First-principles data

Q: What does PBE give for Li substituting for Cu in W2CuAl5 [Cmmm] (under +1.6% of biaxial strain in the (110) plane, 1 in 4)?
A: The a-axis length is 5.331 Å, the lattice constant b is 5.435 Å, the c lattice constant is 8.382 Å, the mean dopant–neighbour distance over the 12 closest atoms is 2.741 Å and the change in average atomic volume is 0.024 %.

Q: What does PBE give for Ba2SrHfTi2O9 [P3m1, #156] (remark: doubtful: the cell and its end members may not have kept one structure)?
A: The Ba3HfTi2O9–Sr3HfTi2O9 mixing energy (P-3m1 endmembers as reference) is 2.830 meV/atom.

Task: estimate the PBEsol result for the (11-20) surface of Pb2CGe [R3m] (4.1 Å film).
Answer: electron affinity (EA) 4.00 eV

Task: estimate the AM05 result for C substituting for P in Na4HgP2 [R-3m] (1 in 8).
Answer: total spin moment per cell 1 μB and highest spin magnetic moment among all atomic sites 0.597 μB